Computed values

Calculations on the aqueous cleavage of the Si-H bond of Si(OSiH3)(SiH3)2-H (a cluster model of silicon's native oxide) by water (helped by H3PO4) (3 further explicit waters, etchant at 1 mol/L, associative path) with ωB97M-V/C-PCM//B3LYP-D4 (remark: this method missed its lab check) yield a ΔG(separated reactants → reactant complex) at 25 °C of 32.2 kJ/mol, a Gibbs free energy of the first transition state (Si-O bond formation) relative to the separated reactants at 25 °C of 90.9 kJ/mol, a free energy of intermediate 1 (adduct) at 25 °C with respect to the separated reactants of 85.2 kJ/mol, a Gibbs energy ΔG of the 2nd intermediate (addition complex) relative to the infinitely separated reactants at 25 °C of 104.1 kJ/mol, a Gibbs energy of the third transition state relative to the separated reactants (Si-H breaks and 2 H transfers, 25 °C) of 115.3 kJ/mol and a ΔG of the product complex vs. separated reactants (25 °C) of -45.6 kJ/mol.
Calculations on the aqueous cleavage of the Si-C bond of Si(OH)2F-CH2SiH3 (a cluster model of SiC or SiCO) by F⁻ with NH4⁺ (1 M pre-complexed etchant, +3 explicit H2O, associative route) with r²SCAN-D4/SMD//B3LYP-D4 (remark: this method missed its lab check) yield a ΔG(separated reactants → reactant complex) at 25 °C of 0.1 kJ/mol, a Gibbs free energy of the first transition state (Si-F bond formation) relative to the separated reactants at 25 °C of 25.0 kJ/mol, a ΔG(INT) vs. separated reactants (adduct, 25 °C) of 13.4 kJ/mol, a ΔG_TS2 relative to the free reactants (Si-C breaking with H transfer, T = 25 °C) of 139.2 kJ/mol and a ΔG of the product complex vs. separated reactants (25 °C) of -80.8 kJ/mol.
Calculations on the Si(CH3)2-O Si-O bond of the ring Si(CH3)2O(SiH2O)2 (a low-k organosilicate cluster model) cleaved by HF2⁻ in water (microsolvated by 3 extra waters, 1 mol/L etchant, associative route) with ωB97M-V/C-PCM//B3LYP-D4 (remark: this method missed its lab check) yield a ΔG(separated reactants → reactant complex) at 25 °C of 36.4 kJ/mol, a Gibbs free energy of the first transition state (Si-F bond formation) relative to the separated reactants at 25 °C of 94.0 kJ/mol, a ΔG(INT) vs. separated reactants (adduct, 25 °C) of 71.1 kJ/mol, a free energy of the second transition state (Si–O bond breaking and hydrogen transfer) with respect to the isolated reactants at 25 °C of 69.0 kJ/mol and a ΔG of the product complex vs. separated reactants (25 °C) of 21.2 kJ/mol.
With PBE0-D3(BJ)/SMD//B3LYP-D4, we obtain for the aqueous cleavage of the Si-N bond of Si(OH)3-NH2 (a cluster model of silicon nitride) by H3PO4 (6 further explicit waters, etchant at 1 mol/L, associative path) (remark: this method missed its lab check) a ΔG(separated reactants → reactant complex) at 25 °C of -13.0 kJ/mol, a ΔG(INT) vs. separated reactants (adduct, 25 °C) of -26.4 kJ/mol, a Gibbs free energy change ΔG on going from the separated reactants to the second TS (Si–N scission) at 25 °C of 2.2 kJ/mol and a ΔG of the product complex vs. separated reactants (25 °C) of -67.3 kJ/mol.
Calculations on the aqueous oxidation of the Si-B bond of SiH2(OH)-BH3⁻ (a cluster model of boron-doped silicon) by peracetic acid with HF (3 more explicit waters, c(etchant) = 1 mol/L, etchant preassembled, oxidation in one step) with ωB97M-V/C-PCM//B3LYP-D4 (remark: this method missed its lab check) yield a ΔG(separated reactants → reactant complex) at 25 °C of 12.4 kJ/mol, a ΔGTS vs. isolated reactants (Si–O + B–O formation, Si–B + O–O scission, T = 25 °C) of 94.1 kJ/mol and a ΔG of the product complex vs. separated reactants (25 °C) of -485.5 kJ/mol.
Calculations on H3PO4 attack on a SiF3-OSi(OH)3 cluster representing SiO2 with Si–O bond rupture in aqueous medium (no additional explicit waters, 1 M etchant, associative pathway) with ωB97M-V/SMD//B3LYP-D4 (remark: this method missed its lab check) yield a ΔG(separated reactants → reactant complex) at 25 °C of 9.3 kJ/mol, a Gibbs free energy of the first transition state (Si-O bond formation) relative to the separated reactants at 25 °C of 16.4 kJ/mol, a free energy of intermediate 1 (adduct) at 25 °C with respect to the separated reactants of 10.4 kJ/mol, a Gibbs energy ΔG of the 2nd intermediate (addition complex) relative to the infinitely separated reactants at 25 °C of 45.8 kJ/mol, a ΔG(TS3, Si–O cleavage) vs. separated reactants at 25 °C of 56.2 kJ/mol and a ΔG of the product complex vs. separated reactants (25 °C) of 36.4 kJ/mol.
Calculations on the aqueous oxidation of the Si-Ge bond of Si(OH)-Ge at a corner of a ten-atom cage cut from silicon and capped with H, as on a (111) face, with Si elsewhere (a cluster model of SiGe) by HO2⁻ (explicit solvation by 3 extra waters, 1 molar etchant, oxidation in more than one elementary step) with PBE0-D3(BJ)/SMD//B3LYP-D4 (remark: this method missed its lab check) yield a ΔG(separated reactants → reactant complex) at 25 °C of -22.3 kJ/mol, a Gibbs free energy of the first transition state (Si-O bond formation) relative to the separated reactants at 25 °C of 27.7 kJ/mol, a ΔG(INT) vs. separated reactants (adduct, 25 °C) of -0.2 kJ/mol, a G_rel of TS2 (Ge–O formation, Si–Ge and O–O scission, 25 °C, zero at isolated reactants) of 12.2 kJ/mol and a ΔG of the product complex vs. separated reactants (25 °C) of -414.1 kJ/mol.
Calculations on the aqueous oxidation of the Si-Si bond of SiF3-SiH3 (a cluster model of silicon) by H2O2 with F⁻ (3 further explicit waters, etchant at 1 mol/L, its parts already together, multistep oxidation) with r²SCAN-D4/SMD//B3LYP-D4 (remark: this method missed its lab check) yield a ΔG(separated reactants → reactant complex) at 25 °C of 19.3 kJ/mol, a free energy of intermediate 1 (adduct) at 25 °C with respect to the separated reactants of -28.1 kJ/mol, a Gibbs energy ΔG of the 2nd intermediate (addition complex) relative to the infinitely separated reactants at 25 °C of 2.8 kJ/mol, a G_rel(TS3) referenced to separated reactants, Si-O bond making, Si-Si and O-O bond breaking plus H transfer, 25 °C of -11.3 kJ/mol and a ΔG of the product complex vs. separated reactants (25 °C) of -566.3 kJ/mol.
Calculations on the aqueous cleavage of the Si-N bond of SiF3-NHCH3 (a cluster model of SiCN) by water (3 further explicit waters, in pure water, associative path) with PBE0-D3(BJ)/SMD//B3LYP-D4 (remark: this method missed its lab check) yield a ΔG(separated reactants → reactant complex) at 25 °C of 22.9 kJ/mol, a free energy of intermediate 1 (adduct) at 25 °C with respect to the separated reactants of 10.1 kJ/mol, a Gibbs energy ΔG of the 2nd intermediate (addition complex) relative to the infinitely separated reactants at 25 °C of 13.2 kJ/mol, a ΔG(INT3, adduct) vs. separated reactants at 25 °C of -54.3 kJ/mol, a ΔG(TS4) vs. separated reactants (Si–N cleavage, 25 °C) of -4.4 kJ/mol and a ΔG of the product complex vs. separated reactants (25 °C) of -91.5 kJ/mol.
Calculations on Sc-O bond breaking by H2O in the water-solvated ScCl2(H2O)-OSc(OH)2(H2O) cluster model of Sc2O3 (hydrolysis in pure water, 3 additional explicit water molecules) with PBE0-D3(BJ)/SMD//B3LYP-D4 (remark: this method missed its lab check; includes the metal's uptake of water; the metal may hold too few waters; forms with a further bridge, which can be much lower, were left out) yield a ΔG(separated reactants → reactant complex) at 25 °C of -85.7 kJ/mol, a ΔG‡ (Sc–O cleavage, 25 °C, vs. separated reactants) of -35.8 kJ/mol and a ΔG of the product complex vs. separated reactants (25 °C) of -56.4 kJ/mol.
With ωB97M-V/C-PCM//B3LYP-D4, we obtain for the aqueous cleavage of the Si-Ge bond of SiH2(GeH3)-GeH3 (a cluster model of SiGe) by water (1 further explicit water, in pure water, direct path with no adduct) (remark: this method missed its lab check) a ΔG(separated reactants → reactant complex) at 25 °C of 32.4 kJ/mol, a relative free energy of the TS (Si-O formation, Si-Ge cleavage and H transfer, separated reactants = 0, 25 °C) of 143.4 kJ/mol and a ΔG of the product complex vs. separated reactants (25 °C) of -31.1 kJ/mol.
Calculations on the Sn–O cleavage reaction SnF3–OSi(OH)3 + HF + H3O⁺ in water (tin silicate cluster model) (explicit solvation by 3 extra waters, 1 molar etchant in preassociated form, bond from metal to entering group formed first) with LC-ωPBE-D3(BJ)/SMD//B3LYP-D4 (remark: this method missed its lab check; includes the metal's uptake of water; the metal may hold too few waters; forms with a further bridge, which can be much lower, were left out) yield a ΔG(separated reactants → reactant complex) at 25 °C of -76.2 kJ/mol, a ΔG_TS1 referenced to the separate reactants (Sn–F bond making and H transfer, T = 25 °C) of -36.1 kJ/mol, a relative Gibbs energy of intermediate 1 (bond intact, new group other than H2O on the metal center, 25 °C, separated reactants = 0) of -95.8 kJ/mol, a ΔG(separated reactants → Int2) at 25 °C, with the bond still intact and a new ligand other than water on the metal of -89.1 kJ/mol, a ΔG(TS3, Sn–O cleavage) vs. separated reactants at 25 °C of -56.9 kJ/mol and a ΔG of the product complex vs. separated reactants (25 °C) of -101.3 kJ/mol.
Calculations on Al-N bond breaking by H2O in the water-solvated Al(OH)F(H2O)-NHAl(OH)2(H2O) cluster model of AlN (hydrolysis in pure water, 3 additional explicit water molecules) with LC-ωPBE-D3(BJ)/SMD//B3LYP-D4 (remark: this method missed its lab check; includes the metal's uptake of water; the metal may hold too few waters; forms with a further bridge, which can be much lower, were left out) yield a ΔG(separated reactants → reactant complex) at 25 °C of -13.2 kJ/mol, a ΔG‡ (Al–N cleavage, 25 °C, vs. separated reactants) of 42.4 kJ/mol and a ΔG of the product complex vs. separated reactants (25 °C) of -61.6 kJ/mol.
Calculations on HF attack on a SiF3-NHCH3 cluster representing SiCN with Si–N bond rupture in aqueous medium (microsolvated by 3 extra waters, 1 mol/L etchant, associative route) with ωB97M-V/SMD//B3LYP-D4 (remark: this method missed its lab check) yield a ΔG(separated reactants → reactant complex) at 25 °C of 27.8 kJ/mol, a Gibbs energy change at 25 °C on going from the separated reactants to transition state 1 (Si-F formation accompanied by 2 H transfers) of 32.4 kJ/mol, a free energy of intermediate 1 (adduct) at 25 °C with respect to the separated reactants of 1.4 kJ/mol, a Gibbs energy ΔG of the 2nd intermediate (addition complex) relative to the infinitely separated reactants at 25 °C of -64.4 kJ/mol, a TS3 free energy referenced to the free reactants (Si-O bond making, 25 °C) of -51.1 kJ/mol and a ΔG(INT3, adduct) vs. separated reactants at 25 °C of -86.8 kJ/mol.
With ωB97M-V/C-PCM//B3LYP-D4, we obtain for SiF3–NHCH3 + H2O (aqueous Si–N cleavage assisted by H3PO4, SiCN cluster model) (microsolvated by 3 extra waters, 1 mol/L etchant, associative route) (remark: this method missed its lab check) a ΔG(separated reactants → reactant complex) at 25 °C of 29.6 kJ/mol, a free energy of intermediate 1 (adduct) at 25 °C with respect to the separated reactants of 9.4 kJ/mol, a free energy of the second transition state (2 hydrogen transfers) with respect to the isolated reactants at 25 °C of 32.7 kJ/mol, a Gibbs energy ΔG of the 2nd intermediate (addition complex) relative to the infinitely separated reactants at 25 °C of -44.4 kJ/mol, a TS3 free energy referenced to the free reactants (Si-O bond making, 25 °C) of -24.8 kJ/mol and a ΔG(INT3, adduct) vs. separated reactants at 25 °C of -58.0 kJ/mol.
With r²SCAN-D4/SMD//B3LYP-D4, we obtain for OH⁻ attack on a Zr(OH)3-OZr(OH)3 cluster representing ZrO2 with Zr–O bond rupture in aqueous medium (2 additional explicit water molecules, 1 M etchant, hydrolysis) (remark: this method missed its lab check; includes the metal's uptake of water; the metal may hold too few waters; forms with a further bridge, which can be much lower, were left out) a ΔG(separated reactants → reactant complex) at 25 °C of -90.7 kJ/mol, a ΔG‡ (Zr–O cleavage, 25 °C, vs. separated reactants) of -48.8 kJ/mol and a ΔG of the product complex vs. separated reactants (25 °C) of -60.9 kJ/mol.
With PBE0-D3(BJ)/SMD//B3LYP-D4, we obtain for H3PO4 attack on a Si(OH)3-OSiH3 cluster representing SiO2 with Si–O bond rupture in aqueous medium (microsolvated by 3 extra waters, 1 mol/L etchant, associative route) (remark: this method missed its lab check) a ΔG(separated reactants → reactant complex) at 25 °C of 7.2 kJ/mol.
With ωB97M-V/C-PCM//B3LYP-D4, we obtain for the aqueous cleavage of the Sn-O bond of Sn(OH)3-OSn(OH)2CH3 (a cluster model of a tin-oxo resist) by acid hydrolysis with H3O⁺ (3 further explicit waters, etchant at 1 mol/L, hydrolysis) (remark: this method missed its lab check; includes the metal's uptake of water; the metal may hold too few waters; forms with a further bridge, which can be much lower, were left out) a ΔG(separated reactants → reactant complex) at 25 °C of -70.3 kJ/mol, a ΔG‡ (Sn–O cleavage, 25 °C, vs. separated reactants) of -30.7 kJ/mol and a ΔG of the product complex vs. separated reactants (25 °C) of -56.1 kJ/mol.
Calculations on the aqueous cleavage of the Si-O bond of Si(CH2CH2CF3)(OH)2-OSiH3 (a cluster model of a low-k film or a silane's monolayer) by water (3 further explicit waters, in pure water, associative path) with ωB97M-V/C-PCM//B3LYP-D4 (remark: this method missed its lab check) yield a ΔG(separated reactants → reactant complex) at 25 °C of 13.7 kJ/mol, a ΔG(INT) vs. separated reactants (adduct, 25 °C) of 109.3 kJ/mol and a ΔG of the product complex vs. separated reactants (25 °C) of 28.6 kJ/mol.
Calculations on aqueous-phase Ge–O hydrolysis of Ge(OH)F2-OSiH3, a cluster mimicking the oxide on SiGe, with H3O⁺ as the acid (microsolvated by 3 extra waters, 1 mol/L etchant, associative route) with PBE0-D3(BJ)/SMD//B3LYP-D4 (remark: this method missed its lab check; probably too high, as the hydronium must stay beside the bond) yield a ΔG(separated reactants → reactant complex) at 25 °C of 29.3 kJ/mol, a Gibbs free energy of the first transition state (Ge-O bond formation) relative to the separated reactants at 25 °C of 48.7 kJ/mol, a free energy of intermediate 1 (adduct) at 25 °C with respect to the separated reactants of 19.4 kJ/mol, a free energy of the second transition state (2 hydrogen transfers) with respect to the isolated reactants at 25 °C of 38.9 kJ/mol, a Gibbs energy ΔG of the 2nd intermediate (addition complex) relative to the infinitely separated reactants at 25 °C of 29.6 kJ/mol and a Gibbs free energy change at 25 °C from the isolated reactants to the third transition state (transfer of hydrogen) of 32.7 kJ/mol.
Calculations on OH⁻-mediated scission of the Si–Sb bond in Si(OH)3–SbH2 in water (Si:Sb cluster model) (microsolvated by 3 extra waters, 1 mol/L etchant, associative route) with PBE0-D3(BJ)/SMD//B3LYP-D4 (remark: this method missed its lab check) yield a ΔG(separated reactants → reactant complex) at 25 °C of -16.2 kJ/mol, a Gibbs free energy of the first transition state (Si-O bond formation) relative to the separated reactants at 25 °C of 41.6 kJ/mol, a free energy of intermediate 1 (adduct) at 25 °C with respect to the separated reactants of 7.5 kJ/mol, a ΔG of the second intermediate vs. separated reactants (bond broken, new group bound to the center, 25 °C) of -62.6 kJ/mol, a Gibbs free energy change at 25 °C from the isolated reactants to the third transition state (transfer of hydrogen) of -30.2 kJ/mol and a ΔG of the product complex vs. separated reactants (25 °C) of -76.4 kJ/mol.
Calculations on the aqueous cleavage of the Si-Cl bond of Si(SiH3)3-Cl (a cluster model of silicon after a halogen's etch) by water (6 further explicit waters, in pure water, direct path with no adduct) with r²SCAN-D4/SMD//B3LYP-D4 (remark: this method missed its lab check) yield a ΔG(separated reactants → reactant complex) at 25 °C of 25.5 kJ/mol, a relative free energy of the TS (Si-O formation, Si-Cl cleavage and H transfer, separated reactants = 0, 25 °C) of 33.9 kJ/mol and a ΔG of the product complex vs. separated reactants (25 °C) of -10.0 kJ/mol.
With r²SCAN-D4/SMD//B3LYP-D4, we obtain for the aqueous cleavage of the Si-H bond of SiH3-H by OH⁻ with N(CH3)4⁺ (3 further explicit waters, etchant at 1 mol/L, its parts already together, associative path) (remark: this method missed its lab check) a ΔG(separated reactants → reactant complex) at 25 °C of 22.0 kJ/mol, a Gibbs free energy of the first transition state (Si-O bond formation) relative to the separated reactants at 25 °C of 42.3 kJ/mol, a free energy of intermediate 1 (adduct) at 25 °C with respect to the separated reactants of 33.3 kJ/mol, a ΔG of the second intermediate vs. separated reactants (bond broken, new group bound to the center, 25 °C) of 27.4 kJ/mol and a ΔG of the product complex vs. separated reactants (25 °C) of -66.7 kJ/mol.
Calculations on HF2⁻ attack on a Si(OSiH3)F2-OSiH3 cluster representing SiO2 with Si–O bond rupture in aqueous medium (no additional explicit waters, 1 M etchant, associative pathway) with r²SCAN-D4/SMD//B3LYP-D4 (remark: this method missed its lab check; with so few waters the separated reactants lie too high, so the etchant seems too reactive) yield a ΔG(separated reactants → reactant complex) at 25 °C of 5.6 kJ/mol, a Gibbs free energy of the first transition state (Si-F bond formation) relative to the separated reactants at 25 °C of 6.8 kJ/mol, a free energy of intermediate 1 (adduct) at 25 °C with respect to the separated reactants of -13.3 kJ/mol, a relative Gibbs energy of TS2 (Si-F formation and H transfer, 25 °C, separated reactants = 0) of 48.8 kJ/mol, a Gibbs energy ΔG of the 2nd intermediate (addition complex) relative to the infinitely separated reactants at 25 °C of -7.2 kJ/mol and a ΔG(INT3, adduct) vs. separated reactants at 25 °C of -13.5 kJ/mol.